crystal & symmetry & method & remark & calculated band gap [eV] \\
\hline
Sn2ZrS4Se2 & P3m1, #156 & HSE12 & - & 1.50 \\
Co2MoSi3 & P-4m2 & HSE06 & doubtful & 0.30 \\